DFT results

Q: What does SG4 give for trigonal CoZr₆Si₂ (space group P31m)?
A: The density of electronic states g(E) within roughly 0.4 eV on either side of the Fermi level is 1.055 states/eV per atom.

Q: What does DFT-r2SCAN give for a neutral O interstitial in V5B2Ge (space group I4/mcm) (32-atom cell)?
A: The maximum displacement of a host atom from its unrelaxed position is 0.057 angstrom.

Task: estimate the DFT-HSE06 result for Cr substituting for Ti in gamma-TiAl (space group P4/mmm) (1 in 16).
Answer: substitution energy 1.92 eV

Task: estimate the DFT-r2SCAN result for Bi_{Cu} in stannite CdCu₂SiTe₄ (space group I4̄2m) (site fraction 1/8).
Answer: lattice constant a 6.265 angstrom, unit-cell parameter c 12.01 angstrom, mean dopant–neighbour distance over the 4 closest atoms 3.030 angstrom and change in cell volume per atom 5.242 %

Q: What does SCAN+rVV10 give for Zr_{La} (q = 0) in tetragonal ZrLaGe (space group P4/nmm) (24 atoms per supercell)?
A: The density of electronic states g(E) within roughly 0.4 eV on either side of the Fermi level is 1.067 states/eV per atom.

Q: What does DFT-PBEsol give for Cl_{Se} (next to 2 Pt and 1 Ta) in a sheet of PtTaS₂Se₂ (x_Cl = 6.25%)?
A: The density of electronic states g(E) within roughly 0.4 eV on either side of the Fermi level is 0.354 states/eV per atom.

Task: estimate the DFT-PBEsol result for Vac_{Pt} (q = 0) (site 1 of 5) in tetragonal Pt₁₂TaSc₃ (space group P4/mmm) (32 atoms per supercell).
Answer: density of electronic states g(E) within roughly 0.4 eV on either side of the Fermi level 0.443 states/eV per atom

Task: estimate the DFT (LDA) result for a neutral Nb vacancy in Sr2LaNbN4 (space group Pmn21) (32-atom cell) (remark: doubtful: differences from other cells or methods may come from unequal k-meshes, smearings or other settings).
Answer: largest local spin magnetic moment μ_spin 1.129 Bohr magnetons

Task: estimate the DFT-r2SCAN result for orthorhombic Ni₂CoVSi₅ (space group Imm2).
Answer: lattice constant a 3.788 angstrom, lattice constant b 3.796 angstrom, unit-cell parameter c 16.20 angstrom, density 5.241 g/cm3, average nearest-neighbor distance 2.308 angstrom and minimum distance between any two atoms 2.295 angstrom

Task: estimate the DFT-r2SCAN result for I_{Te} in monoclinic Ge₄S₂SeTe (space group Cc) (site fraction 1/4) (remark: doubtful: it includes the strain energy of another functional's geometry).
Answer: substitution energy 0.77 eV

Task: estimate the DFT-r2SCAN result for the (0 1 0) surface of monoclinic BeK₂O₂ (space group P2₁/c) (thickness t = 11.5 Å).
Answer: surface energy γ 0.48 J/m^2

Q: What does optB88-vdW give for Au_{Co} in hexagonal Al₉Co₂Sr (space group P6/mmm) (site fraction 1/4)?
A: The density of electronic states g(E) within roughly 0.4 eV on either side of the Fermi level is 0.267 states/eV per atom.

Task: estimate the r2SCAN+D3(BJ) result for the (101̄0) surface of hexagonal YSeF (space group P6₃/mmc) (thickness t = 7.0 Å).
Answer: calculated VBM–CBM gap 2.89 eV

Q: What does SevenNet-0 (machine-learned potential) give for Vac_{Se} (q = 0) (site 1 of 3) in monoclinic Sn₂Hf₂S₅Se₃ (space group Pm) (24-atom supercell, elemental reference states) (remark: doubtful: it includes the strain energy of another functional's geometry)?
A: The defect formation energy is 0.90 eV.

Task: estimate the DFT (LDA) result for rhombohedral In₃VMg₂S₈ (space group R3̄m).
Answer: density of electronic states g(E) within roughly 0.4 eV on either side of the Fermi level 0.270 states/eV per atom, spin polarization near the Fermi level 99.40 % and largest local spin magnetic moment μ_spin 2.160 Bohr magnetons

Task: estimate the DFT-r2SCAN result for trigonal ZnCaGe (space group P31m).
Answer: density of electronic states g(E) within roughly 0.4 eV on either side of the Fermi level 0.122 states/eV per atom